{"compound": "CaCu9Ga4", "space_group": "I4/mcm, #140", "method": "r2SCAN", "total magnetic moment per atom [μB per atom]": 0.00}
{"compound": "Ca2SnSe4", "space_group": "Cmmm", "method": "r2SCAN+rVV10", "total magnetic moment per atom [μB per atom]": 0.00}
{"compound": "LuMgAg", "space_group": "P-62m, #189", "method": "r2SCAN", "total magnetic moment per atom [μB per atom]": 0.00}
{"compound": "CsCuTe3", "space_group": "C2/c, #15", "method": "HSE06", "total magnetic moment per atom [μB per atom]": 0.00}
{"compound": "AlSi3C3N", "space_group": "Pm", "method": "r2SCAN", "total magnetic moment per atom [μB per atom]": 0.00}
{"compound": "Sc2Pd", "space_group": "Fd-3m, #227", "method": "r2SCAN", "total magnetic moment per atom [μB per atom]": 0.00}
{"compound": "Gd4AsSe3", "space_group": "R-3m", "method": "r2SCAN", "total magnetic moment per atom [μB per atom]": 0.00}
{"compound": "Ra2Mn2Bi2O", "space_group": "P6_3/mmc, #194", "method": "r2SCAN+rVV10", "total magnetic moment per atom [μB per atom]": 0.00}
{"compound": "In (indium)", "space_group": "I4/mmm, #139", "method": "r2SCAN", "total magnetic moment per atom [μB per atom]": 0.00}
{"compound": "CaCd3O4", "space_group": "Cmmm, #65", "method": "r2SCANh", "total magnetic moment per atom [μB per atom]": 0.00}
{"compound": "Zr4Ir", "space_group": "I4/m, #87", "method": "r2SCAN", "total magnetic moment per atom [μB per atom]": 0.00}
{"compound": "AlNbO4 (aluminum niobate)", "space_group": "Cmmm, #65", "method": "HSE06", "total magnetic moment per atom [μB per atom]": 0.00}
{"compound": "Y5Bi4Se", "space_group": "I4/m, #87", "method": "r2SCAN+rVV10", "total magnetic moment per atom [μB per atom]": 0.00}
{"compound": "PrNiP", "space_group": "P6_3/mmc, #194", "method": "r2SCAN", "remark": "4f moments left out", "total magnetic moment per atom [μB per atom]": 0.00}
{"compound": "AgCuHgSnS4", "space_group": "I-4, #82", "method": "r2SCAN", "total magnetic moment per atom [μB per atom]": 0.00}
{"compound": "Y8Sc7Ga", "space_group": "P-6m2", "method": "r2SCAN", "remark": "the magnetic order is undecided", "total magnetic moment per atom [μB per atom]": 0.34}
{"compound": "La2SbO", "space_group": "P4/nmm, #129", "method": "r2SCAN", "total magnetic moment per atom [μB per atom]": 0.00}
{"compound": "CuBC4N4 (copper(I) tetracyanoborate)", "space_group": "P-43m, #215", "method": "HSE06", "total magnetic moment per atom [μB per atom]": 0.00}
{"compound": "AlW3O8", "space_group": "P-1, #2", "method": "r2SCAN+U", "total magnetic moment per atom [μB per atom]": 0.00}
{"compound": "CuV2O6 (copper metavanadate)", "space_group": "P-1, #2", "method": "r2SCAN+U", "remark": "the magnetic order is undecided", "total magnetic moment per atom [μB per atom]": 0.00}
{"compound": "LuCo3Be2", "space_group": "P6/mmm", "method": "PBEsol", "total magnetic moment per atom [μB per atom]": 0.33}
{"compound": "V5S4", "space_group": "I4/m, #87", "method": "PBEsol", "total magnetic moment per atom [μB per atom]": 0.00}
{"compound": "RaPb3O4", "space_group": "P-62c", "method": "HSE06", "total magnetic moment per atom [μB per atom]": 0.00}
{"compound": "LaSbTe", "space_group": "Pnma, #62", "method": "r2SCAN+rVV10", "total magnetic moment per atom [μB per atom]": 0.00}
{"compound": "SnSb2Te3", "space_group": "P3m1, #156", "method": "r2SCAN+rVV10", "total magnetic moment per atom [μB per atom]": 0.00}
{"compound": "MgAg5", "space_group": "Cmmm, #65", "method": "revTPSS", "total magnetic moment per atom [μB per atom]": 0.00}
{"compound": "clinoenstatite-type magnesium metagermanate", "method": "r2SCAN", "total magnetic moment per atom [μB per atom]": 0.00}
{"compound": "W2B (ditungsten boride)", "space_group": "I4/m, #87", "method": "PBEsol", "total magnetic moment per atom [μB per atom]": 0.00}
{"compound": "NaTlTe", "space_group": "P4/nmm, #129", "method": "HSE06+D3", "total magnetic moment per atom [μB per atom]": 0.00}
{"compound": "LaHfRh", "space_group": "P4/nmm, #129", "method": "r2SCAN", "total magnetic moment per atom [μB per atom]": 0.00}
{"compound": "Ti4Co7Si6", "space_group": "Im-3m", "method": "r2SCAN", "total magnetic moment per atom [μB per atom]": 0.00}
{"compound": "Sr2Fe2O5", "space_group": "Ima2", "method": "r2SCAN+U+rVV10", "total magnetic moment per atom [μB per atom]": 0.00}